Calculated properties

Calculations on AuSbSe2 (R-3m) with DFT (PBEsol) (remark: doubtful: the gap is so narrow that the bands may be crossed or inverted) yield a theoretical smallest direct gap of 1.225 eV.
Calculations on Cu2MgGeSSe3 (Cm) (at 2 GPa) with OFR2 yield a theoretical smallest direct gap of 0.507 eV.
With HSE06 hybrid DFT, we obtain for SrLa2S2F4 (I4/mmm) (+1% biaxial strain in the (001) plane, other dimensions held) a theoretical smallest direct gap of 2.772 eV, a total energy per atom referenced to zero strain of 2.288 meV per atom and an average in-plane stress (tensile positive) of 1.982 GPa.
With r2SCAN0, we obtain for rhombohedral perovskite lanthanum aluminate a theoretical smallest direct gap of 6.508 eV. Experiment gives it a band gap of 5.6 eV (perovskite).
Calculations on Cs4GeS6Si (Cm) (at 2 GPa) with DD-r2SCANH yield a theoretical smallest direct gap of 4.945 eV.
With rVV10, we obtain for Mo2S7SeW2 (P3m1) (-1.5% biaxial strain in the (0001) plane) a theoretical smallest direct gap of 1.339 eV.
With vdW-DF2, we obtain for AgLaOSe (P4/nmm) a theoretical smallest direct gap of 1.052 eV.
Calculations on Al2In3N5 (Imm2) with HSE06 hybrid DFT yield a theoretical smallest direct gap of 1.789 eV. When Al0.40In0.60N (alloy, P63mc) is measured, the optical gap is 2.3 eV (film, 298 K, apparent gap, high residual carrier concentration, optical transmittance).
Calculations on Al2Ga3In3P8 (R3m) with HSE06 hybrid DFT yield a theoretical smallest direct gap of 1.781 eV.
With DD-r2SCANH, we obtain for HfSnGe2O8 (P2/m) a theoretical smallest direct gap of 4.309 eV.
Calculations on BeMg3SeTeS2 (Cm) with DFT (PBEsol) yield a theoretical smallest direct gap of 2.471 eV.
Calculations on Ga2O11Si4 (P-1) with HSE06+D3(BJ) yield a theoretical smallest direct gap of 5.636 eV, a G_VRH of 32.98 GPa, a polycrystalline Young's modulus (Hill) of 84.88 GPa and a Hill-averaged Poisson ratio of 0.287.